Computed values

compound & symmetry & case & method & remark & result \\
\hline
MgO (magnesium oxide) & No. 225 & pair made of Ti substituting for Mg and an O-site vacancy, minimum-energy configuration at every charge state & DFT (r2SCAN) & the supercell may bias an open shell's anisotropy; not checked against measurements & min. slope of formation energy vs. (001) biaxial tensile strain across orientational variants of the defect, charge 0 -80 meV/%; upper bound over defect orientations of the formation energy change per unit tensile biaxial strain in the (001) plane, defect charge 0 -55 meV/%; dE_f/dε for uniaxial stress ∥ [110] (ε > 0 in tension, q = 0, min. over orientations) -38 meV/%; strain sensitivity of the defect formation energy under [110] uniaxial tensile stress, signed maximum over orientations (q = 0) -26 meV/% \\
monoclinic zirconia & - & pair made of Nb substituting for Zr and an O-site vacancy, minimum-energy configuration at every charge state & DFT (r2SCAN) & the supercell may bias an open shell's anisotropy; not checked against measurements & ∂E^f/∂ε$_{biax}$, (001) plane, tensile ε > 0, q = -1, E$_F$ = VBM -29 meV/%; first derivative of the defect formation energy with respect to tensile strain, [100] uniaxial stress, q = -1, Fermi level pinned at the top of the valence band -43 meV/% \\